{"compound": "LuAgV2O7", "space_group": "C2", "method": "DFT-HSE06", "atomic volume [Å³/atom]": 14.8}
{"compound": "NaSr4SnSe2S2", "space_group": "Pmmn", "method": "DFT-r2SCAN", "E_form [eV/atom]": -1.95}
{"compound": "La15TcO16Se4S8", "space_group": "Pm", "method": "DFT-r2SCAN", "atomic volume [Å³/atom]": 20.4}
{"compound": "ordered Hf0.25Zr0.75O2", "space_group": "P-1", "method": "DFT-r2SCAN", "net spin moment [Bohr magnetons per atom]": 0.00}
{"compound": "ordered Pd2In0.5Al0.5(110) surface", "space_group": "Pmn2_1", "method": "r²SCAN+rVV10", "vacuum work function [eV]": 4.46}
{"compound": "MgCdZn2Be4Te8", "space_group": "P-4", "method": "DFT-r2SCAN", "crystallographic density D_x [g/cm^3]": 5.15, "energy above the convex hull of competing phases [meV atom⁻¹]": 27, "energy of cohesion [eV/atom]": 2.99}
{"compound": "Sr3FeGaO6", "space_group": "Cmmm", "method": "r²SCAN+U", "net spin moment [Bohr magnetons per atom]": 0.00}
{"compound": "Na4Zr2Si3O12", "space_group": "R-3c", "system": "ion: Na, by: vacancy, directions: 1", "method": "a learned potential (on structures that it relaxed and DFT didn't)", "E_m(V_Na) along the lowest-barrier path (MLIP) [eV]": 0.13}
{"compound": "Sc5N7", "space_group": "P4/mmm", "method": "DFT-r2SCAN", "E_form [eV/atom]": -1.71}
{"compound": "Pb4Zr3TiO12", "space_group": "I4mm", "method": "DFT-r2SCAN", "ε_STH − ε_VBM [eV]": 1.27, "hole self-trapping energy [eV]": 0.45}
{"compound": "CaHf2TiRu4", "space_group": "R-3m", "method": "DFT-r2SCAN", "net spin moment [Bohr magnetons per atom]": 0.00}
{"compound": "Cu2MgZrO4", "space_group": "P2/m", "method": "DFT-r2SCAN", "compression modulus [GPa]": 135}
{"compound": "CsPa3O2N4", "space_group": "P-3m1", "method": "r²SCAN+rVV10", "E_form [eV/atom]": -2.36}
{"compound": "Pa2Ni9P", "space_group": "R3m", "system": "point defect He_i", "method": "DFT-r2SCAN", "binding energy of a single interstitial He atom [eV]": -2.82, "excess volume of the cell with one added He atom over the pristine cell [Å³]": 7.4, "Δμ_tot of the cell upon incorporation of a single He atom [μB]": 0.00}
{"compound": "TiGeSb", "space_group": "P4/nmm", "method": "DFT-r2SCAN", "compression modulus [GPa]": 107}
{"compound": "BiIn2S4", "space_group": "Imma", "method": "r²SCAN+rVV10", "E_form [eV/atom]": -0.55}
{"compound": "ZnBeSi2N4", "space_group": "Pmn2_1", "method": "DFT-HSE06", "assured HSE06 electron DOS effective mass [mₑ]": 0.44, "smallest vertical energy difference, up to 5 eV, between the electron band and the next band near the conduction band edge in HSE06 [eV]": 0.82}
{"compound": "CsAl3Ge3O11", "space_group": "P2_1", "method": "DFT-r2SCAN", "area fraction of the dominant facet family in the Wulff shape [%]": 65}
{"compound": "FeNi2(0001) surface", "space_group": "P-3m1", "system": "slab: large", "method": "RPBE", "O adsorption energy (RPBE) [eV]": 0.56}
{"compound": "SrPbS2", "space_group": "R-3m", "method": "r²SCAN+rVV10", "compression modulus [GPa]": 58}
{"compound": "CaScMg7Sn", "space_group": "Amm2", "system": "point defect H_i", "method": "DFT-r2SCAN", "binding energy of a single interstitial H atom [eV]": 0.95, "excess volume of the cell with one added H atom over the pristine cell [Å³]": -1.7, "Δμ_tot of the cell upon incorporation of a single H atom [μB]": 0.52}
{"compound": "VFeB6", "space_group": "Cm", "method": "a learned potential, on a structure that the potential relaxed and DFT didn't", "equilibrium volume V_0 from ML force field relaxation only (no DFT relaxation) [Å³/atom]": 7.47, "formation energy from a machine-learning potential on its own relaxed structure without DFT relaxation [eV/atom]": -0.227, "energy relative to competing phases from a machine-learning potential, on a geometry optimized with the potential but not with DFT [meV atom⁻¹]": 120}
{"compound": "SrO", "space_group": "P6_3/mmc", "method": "DFT-r2SCAN", "particle elongation (Gibbs–Wulff construction)": 1.23, "flatness of the crystal's equilibrium form": 1, "area fraction of the dominant facet family in the Wulff shape [%]": 46, "Wulff-averaged surface energy [J/m2]": 0.95, "formation energy E_f of 5 nm NPs [eV/atom]": -2.797, "equilibrium morphology sphericity": 0.93}
{"compound": "Zn9O8(OH)F(001) surface", "space_group": "P2_1", "method": "r²SCAN+rVV10", "ionisation potential from a semi-local functional [eV]": 7.66, "electron affinity (semilocal DFT) [eV]": 6.38}
{"compound": "ordered Ge0.7Si0.3O2", "space_group": "Cmmm", "method": "DFT-r2SCAN", "atomic volume [Å³/atom]": 8.8}
{"compound": "RbKHf4Sb4ON", "space_group": "P4/mmm", "method": "DFT-r2SCAN", "G-modulus [GPa]": 28, "Young's modulus [GPa]": 68}
{"compound": "Li2Si2O5", "space_group": "P2/c", "method": "DFT-r2SCAN", "crystallographic density D_x [g/cm^3]": 2.38, "energy above the convex hull of competing phases [meV atom⁻¹]": -1, "energy of cohesion [eV/atom]": 5.80, "experimental value": "Li2Si2O5 (phase not stated): density = 2.454 g/cm³"}
{"compound": "AlSbO4", "space_group": "P2/c", "method": "r²SCAN+rVV10", "crystallographic density D_x [g/cm^3]": 5.93, "energy of cohesion [eV/atom]": 5.37}
{"compound": "NiAs-type PdSb(20-21) surface", "method": "DFT-r2SCAN", "surface energy [J/m2]": 0.77}
{"compound": "Ir2Zn2B(100) surface", "space_group": "Immm", "method": "DFT-r2SCAN", "surface energy [J/m2]": 1.16}
{"compound": "Zn4GeTe5(132) surface", "space_group": "I-4", "method": "r²SCAN+rVV10", "surface energy [J/m2]": 0.32}
{"compound": "TlCaVO5", "space_group": "C2/c", "method": "DFT-HSE06", "calculated E_g [eV]": 3.38}